Simulation summary

We ran HSE06 + transition-state theory with a kT/h prefactor on a C adatom dangling bond above a second-layer C, backed by three Si, near the SiO2/4H-SiC interface on the polar faces (0.5 Å into the amorphous SiO2 from interface 1, the Si face, (0001), of 4H-SiC against SiO2, total charge +1, reaction: among the atoms of C-H + H in a bond of the channel, a step that breaks C-H, Si-C and Si-H and forms C-Si and C-H) (remark: one path at one site in one model; a more direct path may be much lower; this method missed its lab check) and found that its log10 of the zero-point-energy-corrected forward reaction frequency in Hz (s⁻¹) at 125 °C is 1.6, its log10 of the zero-point-energy-corrected forward reaction frequency in Hz (s⁻¹) at 400 °C is 6.4, its log10 k_r (s⁻¹, ZPE-corrected, T = 125 °C) is -29.8 and its log10 k_r (s⁻¹, ZPE-corrected, T = 400 °C) is -12.1.
When a W substitutional on Ga in InGaZnO4 (IGZO) [P2/m, monoclinic] (Ga and Zn ordered in rows, charge +2, spin 1/2, about Cs symmetry, nucleus: In with 6 O at 2.12 to 2.29 Å, 3.69 Å from the atom with the most spin, mean of 2 alike) is calculated with PBEsol on HSE06 geometries (remark: sensitive to the k-mesh), the local spin population from Voronoi analysis is 0.006 electrons.
We ran PBEsol ΔSCF on r2SCAN+rVV10 geometries on an N atom (in H3N2; bonded to 2 H and N, and to Al of the surface; donating an H bond to N) of the adsorbed product of the step N2H4 → NHNH2* + H* (N2H4 dissociates at a bond to H) on bare AlN(10-10) (coverage 1.08 per nm²) (remark: its lab check passed, but had no case like this; the product may have lower forms) and found that its N 1s binding energy (referenced to the vacuum level of the adsorbate-free surface, calibrated to one measured line) is 405.78 eV and its N 1s binding energy shift relative to the substrate peak is 4.43 eV.
When a Ru substitutional on Ga in ordered Ga0.875Al0.125As [F-43m, cubic] (an ordered alloy, on the 4a site with 4 As neighbours at a mean 2.46 Å) is calculated with HSE06 (remark: unreliable, as a larger cell changes the relaxation energy greatly), the Franck–Condon shift for electron capture at charge +1 is 0.16 eV and the average phonon energy ⟨ħω⟩ for electron trapping at a defect of charge +1 is 23 meV.
We ran B3LYP-D4/C-PCM on the second intermediate in the aqueous cleavage of the Si-Ge bond of SiH2-Ge on an edge of a ten-atom cage cut from silicon and capped with H, as on a (100) face, with Si elsewhere (a cluster model of SiGe) by HF (3 further explicit waters, etchant at 1 mol/L, associative path; at this point: with the bond broken and a new group on the center) and found that its Si-Ge bond distance (bond to the leaving group) is 3.563 Å, its Si–F bond distance (new bond) is 1.665 Å and its angle between the newly bound group and the leaving group at the reaction center is 164 degrees.
We ran PBEsol on a supported Bi_3 cluster on θ-TaN(0001) terminated by a complete NH layer at the next N positions (lowest flat-lying form) (remark: an idealized termination) and found that its shortest Bi-Bi distance in the cluster is 2.90 Å, its nearest-neighbour distance to surface H is 2.90 Å, its total Bader charge of the cluster is -0.07 e, its sum of the Hirshfeld spin moments of the cluster atoms is 0.8 μB and its E_adh, frozen free-cluster reference (positive = bound) is 0.60 eV.
We ran spin-polarized r2SCAN+rVV10 on geometries relaxed without spin on the short-circuited TaN(111)/Pca2_1-Hf0.5Zr0.5O2(001)/TaN(111) heterostructure with each electrode terminated by its Ta plane (8 cation planes thick, ordered alloy, rock-salt TaN strained to fit the film, abrupt single-domain model, polarization counted from cubic fluorite, with 1 O removed for each outermost cation at its top interface, polarized toward the top interface) (remark: the same calculation in HSE06 missed its lab check; an electrode reconstructed) and found that its φ_Bn at the interface where P points from the electrode into the film is 0.91 eV, its conduction-band offset from the electrode Fermi level (P toward the interface) is 0.48 eV, its hole Schottky barrier height with polarization pointing away from the interface is 3.68 eV and its hole Schottky barrier height with polarization pointing toward the interface is 4.11 eV.
We ran harmonic transition-state theory on optB88-vdW//rev-vdW-DF2 on the reaction Al(CH3)2Cl* → Al(CH3)Cl* + CH3* on Al-terminated γ-TiAl(110) precovered with 17.5 Al per nm² (1.37 nm² cell) (remark: the same calculation in rev-vdW-DF2 missed its lab check on clean surfaces' barriers; an adsorbed state may be short-lived; the barrier may be too high, as the path starts above the reactants' lowest state; may be too fast, as any rise to the separated fragments isn't counted) and found that its 200 °C forward rate constant, log10(k/s⁻¹) is 5.7, its 300 °C forward rate constant, log10(k/s⁻¹) is 6.8 and its 400 °C forward rate constant, log10(k/s⁻¹) is 7.6.
When a complex of a W substitutional on Hf and an O self-interstitial in monoclinic hafnium oxide [P21/c, monoclinic] (charge +1, spin 1/2, about C1 symmetry, nucleus: O with 3 Hf at 2.05 to 2.11 Å, 4.35 Å from the atom with the most spin) is calculated with DD-PBE0 on HSE06 geometries (remark: this charge is never the stable one), the ¹⁷O A_iso is -5.19 MHz, the electron–nuclear dipolar coupling constant T for ¹⁷O (A∥ = A_iso + 2T) is -3.01 MHz and the local spin population from Voronoi analysis is 0.016 electrons.
When one additional Ga atom in a low-density amorphous SiO2 network (Fermi level at mid-gap) is calculated with PBEsol on r2SCAN geometries (remark: not checked against measurements; the glass is a bond-switching model), the lowest-energy charge state is 1 e.
When the reaction step from WO2Cl2* and AlH2* to AlH2Cl* and WO2Cl* on the W(110) facet is calculated with rev-vdW-DF2 (remark: this method missed its lab check; a pose with a barely broken bond is lower; an earlier saddle may be higher), the reaction barrier referenced to the separately adsorbed reactants is 0.11 eV.
We ran HSE06 ΔSCF on r2SCAN+rVV10 geometries on a C atom (in C5H16NSi, which has no bond to the surface; bonded to 3 H and Si; C-Si 1.87 Å) of reacted SiMe3(NMe2) (turned into C5H16NSi (with H from the slab, with no bond to the surface)) on GaN(0001) with 0.75 ML OH and 0.25 ML H2O together capping every top Ga atom (coverage 0.95 per nm²) (remark: its lab check passed, but had no case like this; the slab has an unscreened polarization field; the surface is metastable, as it has a lower form; the slab's own field lowers the top's lines by roughly 0.2 eV against the substrate's; other products may be lower) and found that its C 1s binding energy (referenced to the vacuum level of the adsorbate-free surface, calibrated to one measured line) is 290.83 eV.
We ran ωB97X-D3(BJ) on an intermediate of the gas-phase ligand exchange MgCp2 + Al(CH3)3 → Mg(CH3)Cp + Al(CH3)2Cp (singlet, with both the old and the new bonds) and found that its distance between the Mg and C atoms whose bond is broken in the reaction is 2.41 Å, its bond order (Mayer) of the Mg–C bond broken on going from reactants to products is 0.58, its distance between the Al and C atoms whose bond is broken in the reaction is 2.04 Å, its bond order (Mayer) of the Al–C bond broken on going from reactants to products is 0.78, its distance between the Mg and C atoms that become bonded in the reaction is 2.32 Å and its Mayer bond index of the Mg-C bond that the reaction creates is 0.38.
When a complex of a Si substitutional on Ga and a Ti substitutional on Ga in β-gallium oxide (charge +1, spin 1/2, on the Ga site with 4 O at a mean 1.84 Å and the Ga site with 6 O at a mean 2.00 Å, about Cs symmetry, nucleus: O with 2 Ga at 1.85 Å and 1 Ti at 1.96 Å, 1.96 Å from the atom with the most spin) is calculated with PBEsol on HSE06 geometries, the ¹⁷O A_iso is 1.63 MHz, the electron–nuclear dipolar coupling constant T for ¹⁷O (A∥ = A_iso + 2T) is 0.93 MHz, the electric quadrupole interaction constant eQV_zz/h of O-17 is 4.66 MHz and the local spin population from Voronoi analysis is -0.006 electrons.
When the band of the umbrella of CH3 bonded to N (mixed with the antisymmetric deformation of CH3 bonded to N; one mode per cell) at the reacting site after the step SiMe3(NMe2) → SiMe3* + NMe2* on Ru(0001), with a quarter layer of O in hcp hollows (2×2) (1.0 nm² cell) is calculated with rev-vdW-DF2 (remark: not checked against measurements; the product may have lower forms), the IR band intensity per simulation cell (electric field along the surface normal) is 0.2 km/mol.
We ran rev-vdW-DF2 on the band of the Ru-C stretch of CH bonded to two C and Ru (one mode per cell) at the reacting site before the step O-Ru(C5H5)* + H2O → O-Ru(OH)* + CpH (earlier: RuCp2 binds at O-H and loses Cp as CpH) on α-cristobalite SiO2(101) surface with 4.9 single silanol groups per nm² (1.6 nm² cell) (remark: such values missed their lab check in r2SCAN+rVV10; less sure, as it couples to atoms that were held) and found that its harmonic vibrational frequency is 447 cm-1.
We ran RPBE//rev-vdW-DF2 on CHNH* → CH* + NH* on Al-terminated NiAl(100) and found that its transition-state energy relative to the adsorbed reactant is 1.12 eV.
When the band of the rock of CH3 bonded to N (the lower in wavenumber of 2 such; 3 modes per cell) at the reacting site after the step SiMe3(NMe2) → SiMe3* + NMe2* on bare (110) surface of GaAs (1.4 nm² cell) is calculated with r2SCAN+rVV10 (remark: the product may have lower forms), the harmonic wave number of the lowest-energy mode in the band is 1076 cm-1 and the harmonic wave number of the uppermost mode in the band is 1141 cm-1.
We ran r2SCAN+rVV10 on a polar o-phase (Pca21) ZrO2 (001) film with 8 layers of metal ions and vacuum on both sides (polar axis c, 1×2 cell, with 1 × (O²⁻ added on the positive face and O²⁻ taken off on the negative face) per 53 Å² cell) (remark: not checked against measurements) and found that its cation interlayer relaxation Δd_7,8 vs. bulk (counted from the P+ surface) is 7.1 %.
When an N atom (bonded to 2 C and Si, and to Si of the surface) of intact adsorbed SiMe3(NMe2) on clean silicon (111) surface with its 2×2 adatom–rest-atom reconstruction (coverage 0.65 per nm²) is calculated with r2SCAN ΔSCF on r2SCAN+rVV10 geometries (remark: its lab check passed, but had no case like this; the real surface's full reconstruction is left out), the N 1s binding energy (referenced to the vacuum level of the adsorbate-free surface, calibrated to one measured line) is 405.45 eV.
We ran ωB97X-D3(BJ) on the gas-phase ligand exchange Ni(CH2CHCH2)Cp + Ga(CH3)3 → Ni(CH3)Cp + Ga(CH2CHCH2)(CH3)2 and found that its Δ_rS(298 K, 1 bar) is 51.5 J/(mol K) and its ΔZPE of reaction is -4.6 kJ/mol.
When an H atom (neighbours Ga at 1.58 Å (which has 4 O); nearest O at 2.54 and 2.54 Å) at an O vacancy holding two H (charge 0; as two H on metals; the missing O was bonded to 2 In and 1 Ga; nearest metals Ga at 1.9 Å, Ga at 2.7 Å, In at 2.9 Å, Ga at 3.2 Å and In at 3.3 Å) in amorphous In-Ga oxide (In:Ga = 1:2) is calculated with LAK on r2SCAN geometries (remark: such values missed their lab check, which had only other elements; a learned potential made the glass), the ²H C_Q is 0.083 MHz and the asymmetry parameter η of the electric field gradient tensor is 0.02.
We ran DD-r2SCAN on Ag on Sn's site in rutile SnO2 [P42/mnm] (net spin 2 μB at charge -1 and 1 μB at charge -2) (remark: such barriers missed their lab check, and real ones can be far lower) and found that its height of the crossing point above the initial-state minimum in the configuration coordinate diagram, electron capture at q = -1 is 0.01 eV, its Marcus barrier for electron capture in charge state -1 is 0.01 eV, its height of the crossing point above the initial-state minimum in the configuration coordinate diagram, hole capture at q = -2 is 2.04 eV and its Marcus barrier for hole capture in charge state -2 is 1.53 eV.
When an N atom (bonded to H and 2 C, and to Ge of the surface) of intact adsorbed HNMe2 on bare Ge(100), with buckled dimers (p(2×2)) (coverage 0.78 per nm²) is calculated with PBEsol ΔSCF on r2SCAN+rVV10 geometries (remark: not checked against measurements), the N 1s binding energy shift referenced to N bonded to H and 2 C in gaseous HNMe2 is 0.70 eV.